Computed values

CsSrFe3O6 (space group P21) by r2SCAN+U → G-modulus 18 GPa, Young's modulus E 48 GPa
Ni6 Pt5 (space group P1, No. 1) by r2SCAN → ρ 15.39 g/cm3, E_hull (compound itself excluded from the hull) 31 meV/atom, cohesion energy 5.21 eV atom⁻¹, density of states at the Fermi energy 0.73 per eV per atom
Mo1 O3 Sr1 (space group C2/c, No. 15) by r2SCAN → volume 12.8 Å³ per atom
MgTiNi2 (space group Fm-3m) by r2SCAN → theoretical energy gap 0.00 eV
YC (space group Cmcm) by r2SCAN+rVV10 → max. atomic moment 0.04 μB, magnetization 0.06 T, spin polarization ratio at the Fermi energy (absolute value) 10 %
N5 Ta1 Y2 Zn2 (space group P1, No. 1) by r2SCAN → net magnetic moment μ 0.00 μB/atom
CdIn2P2Te (space group Imm2) by HSE06 → theoretical energy gap 1.20 eV
NO2 (space group C2221) by rev-vdW-DF2 → ρ 1.91 g/cm3 [measured: NO2 (solid, Im-3): density 1.979 g/cm³ (78 K)]